DFT results

Within DFT (r2SCAN), monoclinic Nb3C (space group P21/m) is found to have a magnetization M of 0.00 μ_B/atom.
Within DFT (r2SCAN), Cr3Ge2Te4 (space group Cm) is found to have a magnetization M of 0.00 μ_B/atom.
Within DFT (r2SCAN), trigonal K3LiMgTi4Te9 (space group P3m1) is found to have a magnetization M of 0.00 μ_B/atom.
trigonal Au3Ru2Mo3O15 (space group P3) was studied in DFT (r2SCAN), where its magnetization M equals 0.00 μ_B/atom.